Relaxed structures from a DFT study of a P vacancy near the interface of HfO2 on In-terminated InP(001)

They can include metastable forms and reference structures, such as a clean host or a free molecule. Learned potentials proposed many of the starting structures, and made any amorphous part.

A periodic cell (H4Hf80In96O182P79, charge +1), relaxed in HSE06:
441
Lattice="11.8136 11.8136 0 -11.8136 11.8136 0 -0.8021 0.7051 27.9106" pbc="T T T"
In -2.738 5.685 0.183
In -6.552 9.319 0.238
H -2.229 10.506 0.213
O 1.351 13.454 0.218
In -2.637 17.441 0.217
In -0.09 8.892 0.278
In 5.039 9.169 0.306
O -10.341 13.281 0.25
In -0.075 20.675 0.287
In -0.173 3.259 0.528
In -3.073 11.969 0.658
In 8.854 12.044 0.657
H 9.888 10.578 0.824
In -0.255 14.937 0.773
In -9.017 11.923 1.197
In 2.731 11.998 1.162
P 7.172 16.347 1.525
P 1.498 4.913 1.576
P -1.723 7.52 1.645
P 6.938 10.48 1.61
P -4.553 16.257 1.571
P 4.04 19.384 1.616
P 1.358 16.639 1.678
P -1.694 19.295 1.672
P -4.864 10.516 1.785
P -7.387 13.674 1.895
P 4.355 13.733 1.867
P 1.134 10.344 2.025
P 1.115 22.158 2.046
P -1.639 1.87 2.068
P -1.74 13.474 2.158
In 3.054 8.849 2.945
In 8.549 9.063 3.005
In 5.666 17.896 2.992
In -3.29 8.993 3.116
In 2.76 3.338 3.163
In -0.134 6.157 3.165
In 2.687 15.15 3.241
In -0.199 17.882 3.241
In -3.279 3.287 3.322
In 5.717 12.004 3.256
In -5.776 17.614 3.338
In -6.13 11.983 3.391
In 11.547 12.023 3.395
In -3.266 14.965 3.436
In 2.711 20.711 3.365
In -0.248 11.92 3.484
P -4.727 7.511 4.614
P 1.393 7.61 4.6
P 4.186 10.502 4.65
P 1.326 1.756 4.665
P -1.678 4.729 4.684
P 4.251 4.679 4.723
P 7.19 7.594 4.652
P -1.813 10.392 4.729
P 9.991 10.471 4.66
P 1.304 13.511 4.716
P 7.151 13.502 4.741
P 4.242 16.534 4.681
P -7.674 10.5 4.774
P -1.726 16.471 4.771
P 1.188 19.327 4.817
P -4.689 13.446 4.872
In -0.246 3.167 6.133
In -0.179 9 6.116
In 5.644 9.047 6.147
In -3.21 6.13 6.165
In 2.726 6.154 6.186
In -6.153 8.991 6.17
In -9.134 12.033 6.205
In 2.733 11.979 6.169
In 8.61 11.984 6.183
In -0.243 14.925 6.192
In 5.641 14.991 6.161
In -3.197 17.933 6.237
In 2.731 17.894 6.231
In -0.307 20.879 6.175
In -3.18 11.915 6.253
In -6.18 14.956 6.265
P 1.226 4.649 7.611
P -1.698 7.576 7.621
P 1.218 10.522 7.636
P 7.148 10.485 7.641
P 4.174 13.505 7.632
P 10.116 13.459 7.628
P 4.191 7.595 7.683
P -4.678 10.443 7.678
P -1.701 13.421 7.68
P -7.676 13.499 7.696
P -4.698 16.449 7.7
P 1.212 16.424 7.658
P 7.128 16.446 7.652
P -1.738 19.407 7.688
P 4.17 19.392 7.701
P 1.172 22.364 7.651
In 5.657 11.997 9.046
In 2.647 3.19 9.131
In -0.263 6.094 9.116
In 2.661 9.048 9.143
In -6.163 11.972 9.069
In -3.205 14.913 9.115
In 8.609 14.928 9.085
In 2.677 14.959 9.121
In -0.263 17.906 9.133
In 2.639 20.868 9.132
In -3.165 8.995 9.155
In -0.245 11.946 9.189
In -6.191 17.914 9.188
In 5.639 17.896 9.166
In -3.214 20.844 9.177
In -0.281 23.8 9.188
P -7.663 10.553 10.542
P 4.172 10.563 10.534
P 7.13 13.424 10.549
P -1.736 4.593 10.556
P 4.061 4.674 10.65
P -4.658 7.532 10.626
P 1.166 7.579 10.631
P -4.693 13.413 10.562
P -10.631 13.537 10.614
P 1.202 13.513 10.612
P -1.742 16.407 10.569
P 4.072 16.475 10.632
P -4.678 19.359 10.647
P 1.158 19.401 10.636
P -1.678 10.41 10.682
P -1.696 22.245 10.683
In -6.248 14.899 11.934
In 5.576 14.901 11.929
In -6.184 9.069 11.98
In 5.617 9.08 12.003
In -3.223 11.897 12.031
In 8.575 11.909 12.039
In -9.121 12.046 11.998
In 2.71 12.035 12.005
In -0.23 3.251 12.112
In -3.201 5.997 12.091
In -0.215 15.054 12.1
In -3.21 17.814 12.097
In 2.544 6.13 12.202
In 2.553 17.936 12.18
In -0.292 8.899 12.296
In -0.307 20.724 12.291
P -1.783 13.493 13.411
P 10.02 13.499 13.419
P -4.802 16.323 13.422
P 7.018 16.326 13.421
P -7.678 7.707 13.496
P 4.131 7.708 13.518
P -10.493 10.549 13.494
P -4.734 10.472 13.536
P 1.334 10.539 13.499
P 4.189 13.471 13.549
P 7.073 10.478 13.552
P -7.632 13.466 13.552
P -1.799 7.319 13.731
P 0.984 16.594 13.734
P -1.814 19.144 13.735
P 0.98 4.779 13.753
In -0.444 11.853 14.691
In -8.958 15.248 14.722
In 2.858 15.256 14.709
In -0.461 23.665 14.695
In -3.482 14.694 14.827
In 8.323 14.697 14.835
In -6.19 17.924 14.774
In 5.628 17.935 14.762
In -3.396 8.869 14.985
In -8.816 9.389 15.034
In -6.014 12.099 14.998
In 5.791 12.107 15.008
In -3.408 20.686 15.006
In 2.997 9.39 15.056
O -1.621 10.175 15.162
O -1.64 21.994 15.179
O 3.99 5.08 15.605
O 3.998 16.894 15.586
In -0.825 6.003 15.792
In -0.835 17.825 15.789
O -2.341 4.305 15.893
O -4.738 7.158 15.878
O -4.617 13.319 15.913
O 7.195 13.318 15.924
O -2.348 16.123 15.888
O -4.751 18.949 15.912
O -7.328 10.656 15.969
O 4.48 10.667 15.982
H 2.207 8.925 16.51
H 2.184 20.737 16.473
O -0.418 7.933 16.742
O -0.434 19.753 16.742
O -0.228 11.833 16.753
O -9.314 14.884 16.773
O 2.506 14.897 16.76
O -0.256 23.654 16.759
Hf -1.115 9.865 17.047
O 0.911 5.64 17.138
O -3.215 9.05 17.141
O 0.913 17.462 17.117
Hf -1.128 21.679 17.063
O -3.232 20.871 17.16
Hf 3.067 5.091 17.411
Hf 3.088 16.918 17.399
O -6.774 12.975 17.634
O 5.034 12.979 17.637
O -4.86 15.435 17.726
O 6.965 15.434 17.72
Hf -2.919 4.086 17.791
O -5.02 11.249 17.788
O 6.788 11.246 17.804
Hf -2.935 15.908 17.786
O 2.968 18.918 17.84
O -1.586 5.749 17.927
O 2.968 7.087 17.876
Hf -4.649 7.413 17.859
Hf -6.998 10.864 17.913
Hf 4.809 10.875 17.926
O -2.736 13.87 17.907
O 9.072 13.857 17.92
O -1.591 17.569 17.917
Hf -4.667 19.215 17.889
O -0.073 2.824 17.979
O -0.048 14.62 17.967
Hf 0.946 7.547 18.236
O -6.027 8.819 18.235
O 5.756 8.816 18.232
Hf -4.746 13.346 18.15
Hf 7.067 13.337 18.159
Hf -8.447 13.833 18.237
Hf 3.357 13.842 18.23
Hf 0.954 19.367 18.22
O 0.589 9.547 18.321
O -2.084 11.126 18.312
O 4.358 15.685 18.344
O 0.593 21.366 18.305
Hf -0.926 1.088 18.388
O -6.353 6.332 18.394
O 9.741 11.11 18.372
O -8.909 11.787 18.39
O 2.904 11.791 18.41
Hf -0.927 12.898 18.379
O -7.463 15.693 18.359
O -6.358 18.159 18.503
Hf 0.025 4.553 18.819
Hf 0.041 16.357 18.787
O -3.993 5.609 18.929
Hf -3.732 10.192 19.024
Hf 8.071 10.184 19.049
O -4.002 17.411 18.951
O 1.998 4.841 19.209
O 2.012 16.66 19.184
Hf -7.596 7.682 19.403
Hf 4.216 7.727 19.417
O -3.338 7.985 19.391
Hf 5.952 16.379 19.443
O -3.349 19.79 19.399
O -7.847 9.795 19.517
O 3.967 9.805 19.541
Hf -5.887 16.373 19.509
O -1.931 4.149 19.617
O -11.411 11.891 19.615
O 0.411 11.892 19.614
O -1.916 15.968 19.599
Hf -9.97 10.456 19.658
Hf 1.837 10.456 19.67
O -0.239 6.848 19.875
O 2.115 8.205 19.949
O -4.117 12.288 19.896
O 7.683 12.263 19.916
O -5.547 14.406 19.873
O 6.273 14.401 19.864
O -0.237 18.678 19.867
O 2.117 20.012 19.932
Hf -2.336 6.327 20.011
Hf -2.324 18.133 19.993
O 3.047 14.285 20.148
O -8.777 14.26 20.154
O -1.457 1.494 20.533
O -1.441 13.312 20.516
O 4.11 17.428 20.514
O 4.122 5.418 20.647
O -5.039 9.832 20.628
O 6.745 9.795 20.644
O -2.345 10.15 20.609
O -2.384 21.907 20.646
O -6.822 12.128 20.721
O 4.978 12.114 20.718
O 0.261 4.059 20.811
O 0.287 15.879 20.77
Hf 2.276 4.284 21.148
Hf 2.289 16.123 21.145
Hf -0.929 23.26 21.23
Hf -0.887 11.483 21.26
O 0.506 21.701 21.324
O 4.774 7.937 21.384
O -6.99 8.007 21.358
O 0.526 9.902 21.353
Hf -6.872 10.22 21.417
Hf -5.053 13.223 21.421
Hf 6.728 13.213 21.422
Hf -1.618 3.295 21.496
Hf 4.936 10.227 21.452
O -9.015 11.106 21.47
O 2.808 11.095 21.501
Hf -1.597 15.115 21.472
O 6.459 16.821 21.486
O -5.339 16.847 21.568
O -2.552 5.214 21.738
Hf 0.999 7.806 21.731
O -2.524 17.053 21.734
Hf 0.952 19.606 21.697
Hf -8.425 13.079 21.778
Hf 3.353 13.082 21.768
Hf -3.628 9.91 22.126
O -3.59 14.583 22.064
O 8.203 14.555 22.083
Hf 8.143 9.876 22.165
O -9.841 14.493 22.326
O 1.968 14.512 22.321
O 1.794 17.797 22.346
Hf 4.981 17.96 22.321
O 1.858 5.984 22.356
Hf -6.858 17.917 22.414
O -3.632 7.995 22.514
O 4.971 13.924 22.547
O -5.1 11.418 22.623
O 6.671 11.388 22.638
O -11.442 12.233 22.576
O 0.412 12.283 22.618
O -6.809 13.958 22.554
O -3.737 19.777 22.579
O -2.165 11.221 22.845
O 9.628 11.187 22.859
O -0.482 19.551 22.945
O 2.277 20.573 22.949
O -0.457 7.711 22.95
O 2.284 8.77 22.999
O 3.896 16.367 23.088
Hf -4.009 4.61 23.176
Hf -10.231 10.666 23.226
O -0.612 15.203 23.224
Hf -3.953 16.462 23.188
O -0.697 3.369 23.329
Hf 1.591 10.701 23.261
O -7.919 16.343 23.334
O 4.608 10.132 23.442
O -7.219 10.204 23.403
O -9.145 12.534 23.722
O 2.724 12.571 23.755
Hf -11.099 13.811 23.843
O -5.335 6.081 23.857
Hf 0.739 13.902 23.903
O -5.349 17.858 23.971
O 3.999 18.631 24.116
O -2.788 5.957 24.311
O 4.004 6.815 24.258
O 7.976 9.834 24.306
O -3.794 9.861 24.272
O -0.097 10.035 24.292
O 6.495 15.103 24.34
O -0.097 21.851 24.311
Hf 2.16 5.66 24.422
Hf 4.553 14.833 24.405
O -5.182 15.059 24.392
Hf 2.188 17.508 24.389
O -2.76 17.786 24.362
Hf -3.807 7.767 24.492
Hf -7.089 14.8 24.462
Hf -5.591 10.877 24.608
O -2.809 15.28 24.589
Hf -3.827 19.56 24.56
O -2.933 3.455 24.665
O 1.793 3.637 24.691
Hf 6.195 10.88 24.667
O 2.173 15.422 24.68
O -1.018 0.941 24.788
O -5.856 8.505 24.757
Hf -8.113 8.819 24.764
Hf 3.678 8.838 24.824
Hf -1.961 10.821 24.819
O -1.016 12.745 24.763
O 0.151 17.735 24.809
Hf -1.979 22.617 24.833
O 0.117 5.933 24.859
Hf -0.154 8.066 24.912
O 5.916 8.462 24.944
O -6.641 12.697 24.92
Hf -0.144 19.878 24.915
O 5.217 12.718 24.966
O -9.399 10.376 25.096
O 2.397 10.392 25.121
Hf -1.46 4.705 25.182
Hf -1.397 16.518 25.234
O 1.929 19.436 25.249
O 1.915 7.614 25.275
O -3.871 12.042 25.294
O 7.902 11.998 25.318
O -2.046 8.583 25.391
O -2.052 20.4 25.399
Hf 7.719 13.938 25.62
Hf -6.362 6.559 25.701
Hf -8.456 12.09 25.73
Hf -3.889 13.965 25.658
Hf 3.371 12.098 25.79
O -10.485 13.121 25.813
Hf -6.375 18.367 25.824
O 1.41 13.059 25.894
O -0.081 15.063 25.859
O 4.943 16.45 26
O -7.026 10.443 26.087
O 4.734 10.426 26.118
O -6.712 16.416 26.124
O -0.307 3.407 26.34
O -8.151 14.228 26.306
O -4.532 6.941 26.396
O 3.689 14.202 26.391
O -4.52 18.699 26.484
O 2.335 5.21 26.605
O -7.686 7.784 26.622
Hf -0.59 13.014 26.644
Hf -0.658 1.195 26.688
Hf 1.794 3.258 26.65
Hf 1.842 15.114 26.663
O 2.199 17.076 26.667
O -1.143 11.081 26.756
O -1.187 22.882 26.782
O 4.002 7.837 26.919
O 9.296 13.696 26.97
O -2.356 13.875 27.013
O -2.109 5.203 27.126
O 0.225 8.255 27.1
O 0.213 20.045 27.076
O -2.01 16.877 27.182
O -5.048 14.039 27.318
O 6.714 14.09 27.345
In 1.926 7.098 27.434
In 2.012 19.013 27.483
O -8.695 11.624 27.704
O 3.055 11.585 27.746
In 5.123 15.315 27.833
In -6.659 15.227 27.871

A periodic cell (H4Hf80In96O182P79, net moment 1 μB), relaxed in HSE06:
441
Lattice="11.8136 11.8136 0 -11.8136 11.8136 0 -0.8021 0.7051 27.9106" pbc="T T T"
In -5.797 14.626 0.014
In -2.728 5.693 0.194
O -10.343 13.289 0.247
O 1.36 13.405 0.239
In -0.011 8.898 0.315
In -6.552 9.336 0.251
In 5.142 9.261 0.264
In -2.754 17.452 0.276
In -0.103 20.683 0.295
H -2.106 10.554 0.386
In -0.134 3.279 0.538
In -3.027 12.017 0.697
In 8.876 12.077 0.688
H 9.912 10.606 0.798
In -0.278 14.925 0.799
In -9.019 11.935 1.204
In 2.754 11.971 1.192
P 7.174 16.352 1.529
P 1.527 4.936 1.59
P -1.698 7.529 1.644
P -4.742 16.451 1.639
P 4.039 19.392 1.621
P 6.989 10.555 1.673
P 1.349 16.637 1.672
P -1.728 19.318 1.682
P -4.849 10.536 1.769
P -7.399 13.696 1.885
P 4.356 13.741 1.876
P 1.109 22.168 2.046
P -1.609 1.9 2.083
P 1.293 10.214 2.112
P -1.759 13.524 2.243
In 5.667 17.902 2.995
In -3.282 9.001 3.1
In 8.53 9.067 3.075
In 2.776 3.362 3.205
In -0.134 6.153 3.178
In 5.448 6.347 3.191
In 3.174 8.634 3.223
In 2.685 15.157 3.24
In -0.221 17.895 3.227
In -3.279 3.29 3.33
In 5.718 12.034 3.293
In -6.133 12.007 3.372
In 11.553 12.031 3.411
In -3.388 15.094 3.392
In 2.705 20.723 3.367
In -0.208 11.877 3.456
P -4.724 7.523 4.61
P 1.326 1.761 4.681
P -1.685 4.729 4.7
P 1.319 7.564 4.721
P 7.149 7.594 4.666
P -1.811 10.399 4.721
P 4.217 10.516 4.711
P 10 10.488 4.687
P 1.304 13.507 4.707
P 4.238 16.543 4.685
P 4.236 4.698 4.77
P -7.672 10.514 4.766
P 7.155 13.522 4.774
P -1.752 16.488 4.755
P 1.178 19.333 4.811
P -4.7 13.479 4.852
In -0.25 3.166 6.149
In -3.219 6.137 6.169
In 2.7 6.092 6.248
In -6.155 9.004 6.163
In -0.225 9.01 6.165
In 5.698 9.061 6.19
In -3.186 11.947 6.219
In -9.129 12.04 6.213
In 2.722 11.986 6.184
In 8.613 11.99 6.206
In -0.269 14.93 6.158
In 5.633 15.005 6.176
In -3.236 17.946 6.21
In 2.72 17.903 6.227
In -0.309 20.88 6.19
In -6.19 14.98 6.255
P 4.165 13.514 7.646
P 1.195 16.423 7.641
P 1.191 4.625 7.674
P -1.731 7.576 7.656
P 4.184 7.599 7.688
P -4.675 10.463 7.663
P 1.205 10.53 7.655
P 7.162 10.509 7.692
P -1.709 13.431 7.674
P -7.673 13.507 7.704
P 10.113 13.465 7.652
P -4.703 16.456 7.708
P 7.12 16.458 7.666
P -1.754 19.403 7.683
P 4.166 19.4 7.697
P 1.175 22.368 7.66
In -0.284 6.098 9.144
In 2.659 9.047 9.145
In -6.165 11.978 9.066
In 5.648 12.012 9.066
In -3.213 14.922 9.111
In 8.6 14.935 9.097
In 2.66 14.971 9.118
In -0.273 17.909 9.122
In 2.638 20.871 9.137
In 2.646 3.172 9.155
In 5.613 6.107 9.188
In -3.192 9.012 9.166
In -0.259 11.959 9.192
In 5.627 17.907 9.171
In -3.203 20.842 9.193
In -0.279 23.8 9.199
P -7.661 10.556 10.546
P 4.163 10.567 10.544
P -1.754 4.595 10.58
P -4.675 7.541 10.639
P 1.159 7.586 10.642
P -4.695 13.417 10.565
P 7.123 13.436 10.567
P -10.635 13.529 10.639
P 1.193 13.522 10.618
P -1.745 16.41 10.571
P 4.059 16.482 10.635
P 1.152 19.4 10.634
P 4.057 4.675 10.66
P -1.689 10.418 10.688
P -4.681 19.36 10.655
P -1.692 22.247 10.7
In -6.249 14.9 11.938
In 5.563 14.91 11.937
In -6.196 9.075 11.994
In 5.614 9.083 12.005
In -3.232 11.902 12.038
In 8.572 11.911 12.045
In -9.119 12.039 12.01
In 2.7 12.039 12.008
In -0.238 3.251 12.122
In -3.217 6.006 12.102
In -0.224 15.06 12.104
In -3.213 17.816 12.098
In 2.539 6.131 12.205
In 2.543 17.942 12.184
In -0.302 8.906 12.298
In -0.305 20.722 12.297
P -1.786 13.495 13.415
P 10.017 13.498 13.428
P -4.803 16.323 13.427
P 7.006 16.332 13.43
P -7.689 7.71 13.508
P 4.128 7.709 13.521
P -10.491 10.544 13.505
P -4.741 10.476 13.546
P 1.328 10.542 13.504
P 7.069 10.479 13.557
P -7.631 13.465 13.558
P 4.18 13.474 13.555
P -1.807 7.325 13.735
P 0.978 16.597 13.741
P -1.814 19.142 13.737
P 0.976 4.779 13.76
In -0.45 11.855 14.696
In -8.961 15.244 14.722
In 2.851 15.258 14.717
In -0.459 23.665 14.698
In -3.485 14.693 14.829
In 8.317 14.701 14.835
In -6.191 17.926 14.774
In 5.621 17.941 14.77
In -3.401 8.872 14.991
In -6.018 12.1 15.013
In 5.786 12.109 15.01
In -3.407 20.687 15.004
In -8.819 9.389 15.051
In 2.993 9.39 15.058
O -1.627 10.178 15.166
O -1.636 21.993 15.179
O 3.99 5.075 15.6
O 3.993 16.895 15.591
In -0.823 6.001 15.788
In -0.829 17.824 15.789
O -2.342 4.306 15.889
O -4.743 7.163 15.882
O -4.612 13.315 15.918
O 7.193 13.319 15.921
O -2.344 16.119 15.886
O -4.748 18.952 15.907
O -7.325 10.651 15.981
O 4.478 10.665 15.983
H 2.206 8.926 16.514
H 2.186 20.748 16.495
O -0.415 7.931 16.736
O -0.425 19.752 16.741
O -0.228 11.828 16.756
O -9.312 14.878 16.773
O 2.506 14.897 16.766
O -0.247 23.65 16.76
O 0.914 5.638 17.136
O -3.214 9.046 17.145
Hf -1.117 9.861 17.05
O 0.92 17.46 17.12
Hf -1.122 21.676 17.062
O -3.226 20.868 17.158
Hf 3.072 5.085 17.41
Hf 3.092 16.92 17.407
O -6.769 12.969 17.633
O 5.035 12.977 17.632
O -4.853 15.43 17.725
O 6.968 15.436 17.714
Hf -2.916 4.085 17.788
O -5.016 11.245 17.793
O 6.79 11.245 17.796
Hf -2.927 15.904 17.784
O 2.971 18.92 17.844
O -1.585 5.749 17.922
O 2.972 7.08 17.869
Hf -4.646 7.413 17.864
Hf -6.994 10.86 17.925
Hf 4.811 10.873 17.926
O -2.731 13.865 17.909
O 9.074 13.856 17.914
O -1.583 17.566 17.911
Hf -4.659 19.213 17.885
O -0.078 2.823 17.971
O -0.045 14.615 17.969
Hf 0.951 7.545 18.23
O -6.02 8.818 18.248
O 5.766 8.813 18.233
Hf -4.74 13.34 18.157
Hf 7.068 13.337 18.154
Hf -8.441 13.829 18.237
Hf 3.36 13.841 18.232
Hf 0.955 19.363 18.226
O 0.587 9.543 18.321
O -2.082 11.12 18.32
O 4.362 15.683 18.346
O 0.591 21.361 18.313
Hf -0.925 1.086 18.388
O -6.354 6.33 18.393
O 9.741 11.111 18.362
O -8.904 11.784 18.397
O 2.906 11.79 18.407
Hf -0.924 12.892 18.385
O -7.454 15.685 18.35
O -6.352 18.152 18.484
Hf 0.028 4.55 18.815
Hf 0.046 16.353 18.789
O -3.991 5.608 18.929
O -3.995 17.409 18.944
Hf -3.733 10.19 19.037
Hf 8.073 10.185 19.043
O 2.004 4.822 19.202
O 2.015 16.663 19.191
Hf -7.596 7.675 19.413
Hf 4.222 7.712 19.413
O -3.334 7.984 19.396
Hf 5.955 16.381 19.446
O -3.344 19.787 19.397
O -7.848 9.788 19.523
O 3.967 9.795 19.531
Hf -5.876 16.367 19.5
O -1.928 4.149 19.613
O -11.406 11.889 19.613
O 0.415 11.888 19.617
O -1.911 15.967 19.595
Hf -9.968 10.451 19.664
Hf 1.84 10.451 19.668
O -0.234 6.842 19.867
O 2.119 8.198 19.941
O -4.115 12.281 19.901
O 7.687 12.266 19.905
O -5.54 14.399 19.871
O 6.276 14.403 19.856
O -0.239 18.674 19.87
O 2.117 20.005 19.939
Hf -2.33 6.324 20.008
Hf -2.321 18.129 19.997
O 3.049 14.285 20.147
O -8.758 14.257 20.155
O -1.453 1.492 20.529
O -1.441 13.299 20.512
O 4.112 17.433 20.516
O 4.124 5.434 20.62
O -5.038 9.829 20.641
O 6.753 9.797 20.639
O -2.347 10.146 20.62
O -2.378 21.911 20.637
O -6.817 12.117 20.72
O 4.983 12.111 20.703
O 0.265 4.054 20.804
O 0.291 15.875 20.769
Hf 2.281 4.274 21.145
Hf 2.288 16.12 21.153
Hf -0.922 23.259 21.23
O 0.528 9.896 21.346
Hf -0.884 11.473 21.263
O 0.508 21.697 21.325
O 4.79 7.934 21.372
O -6.991 8.004 21.366
Hf -6.873 10.213 21.426
Hf 4.937 10.221 21.436
Hf -5.054 13.22 21.43
Hf 6.733 13.217 21.417
Hf -1.615 3.294 21.494
O -9.011 11.1 21.474
O 2.81 11.094 21.49
Hf -1.596 15.102 21.468
O -5.331 16.824 21.549
O 6.459 16.823 21.487
O -2.545 5.218 21.735
Hf 1.004 7.8 21.724
O -2.521 17.047 21.734
Hf 0.955 19.603 21.708
Hf -8.42 13.074 21.783
Hf 3.362 13.079 21.763
Hf -3.626 9.912 22.142
O -3.58 14.572 22.072
O 8.208 14.559 22.076
Hf 8.151 9.878 22.158
O 1.849 5.974 22.341
O -9.849 14.478 22.312
O 1.974 14.503 22.319
Hf 4.978 17.957 22.331
O 1.786 17.79 22.357
Hf -6.848 17.903 22.394
O -3.638 7.997 22.526
O 4.98 13.925 22.538
O -5.09 11.424 22.637
O 6.689 11.405 22.622
O -11.438 12.228 22.579
O 0.414 12.269 22.62
O -6.802 13.944 22.555
O -3.715 19.78 22.571
O -0.45 7.716 22.945
O -2.152 11.206 22.859
O 9.634 11.185 22.854
O 2.304 8.771 22.971
O -0.474 19.548 22.96
O 2.281 20.571 22.953
O 3.895 16.36 23.085
Hf -4.003 4.616 23.177
Hf -10.228 10.664 23.234
O -0.619 15.154 23.202
Hf -3.938 16.449 23.193
O -0.696 3.363 23.319
Hf 1.602 10.692 23.26
O -7.92 16.32 23.298
O 4.623 10.14 23.42
O -7.211 10.201 23.411
O -9.14 12.53 23.724
O 2.729 12.561 23.742
Hf -11.102 13.809 23.843
O -5.337 6.079 23.861
Hf 0.734 13.892 23.892
O -5.339 17.838 23.937
O 3.99 18.624 24.126
O 4.003 6.796 24.204
O -2.787 5.961 24.314
O 7.973 9.841 24.298
O -3.793 9.863 24.287
O -0.084 10.031 24.302
O 6.505 15.109 24.333
O -0.096 21.855 24.313
Hf 2.159 5.65 24.403
Hf 4.565 14.844 24.405
O -5.167 15.036 24.382
Hf 2.163 17.511 24.407
O -2.762 17.79 24.367
Hf -3.808 7.768 24.504
Hf -7.084 14.8 24.474
Hf -5.588 10.881 24.623
Hf 6.205 10.907 24.638
O -2.799 15.292 24.634
Hf -3.832 19.565 24.554
O -2.928 3.461 24.663
O 1.796 3.629 24.678
O 2.132 15.433 24.679
O -1.023 0.947 24.786
O 0.114 5.926 24.847
O -5.858 8.498 24.767
Hf -8.113 8.817 24.775
Hf 3.697 8.816 24.796
Hf -1.951 10.813 24.838
O -1.028 12.741 24.774
Hf -1.981 22.626 24.832
Hf -0.152 8.057 24.911
O 5.916 8.436 24.892
O -6.63 12.696 24.928
O 0.125 17.74 24.851
Hf -0.151 19.887 24.931
O 5.225 12.742 24.954
O -9.396 10.375 25.1
O 2.421 10.382 25.112
Hf -1.461 4.709 25.197
O 1.915 7.608 25.23
O -3.87 12.032 25.338
O 7.91 12.012 25.303
Hf -1.44 16.558 25.332
O 1.92 19.44 25.26
O -2.043 8.581 25.394
O -2.06 20.412 25.4
Hf 7.725 13.947 25.627
Hf -6.363 6.559 25.71
Hf -8.453 12.096 25.736
Hf -3.897 13.964 25.679
Hf 3.376 12.107 25.769
O -10.492 13.114 25.81
Hf -6.376 18.346 25.791
O 1.398 13.072 25.869
O -0.114 15.088 25.91
O 4.953 16.446 25.999
O -7.026 10.442 26.096
O 4.765 10.441 26.078
O -6.718 16.387 26.083
O -0.299 3.41 26.334
O -8.16 14.215 26.284
O -4.53 6.936 26.404
O 3.682 14.218 26.367
O -4.526 18.698 26.464
Hf 1.808 3.25 26.643
O 2.328 5.203 26.584
O -7.691 7.778 26.627
Hf -0.659 1.202 26.689
Hf -0.591 13.015 26.652
Hf 1.827 15.11 26.666
O 2.203 17.073 26.671
O 4.021 7.742 26.802
O -1.118 11.077 26.78
O -1.183 22.886 26.775
O 9.298 13.711 26.971
O -2.36 13.867 27.044
O -2.097 5.21 27.135
O 0.253 8.248 27.092
O 0.204 20.054 27.089
O -5.038 14.078 27.343
O 6.716 14.1 27.346
O -2.075 16.901 27.251
In 1.97 7.104 27.396
In 1.999 19.012 27.497
O -8.703 11.627 27.708
O 3.094 11.655 27.723
In 5.118 15.312 27.836
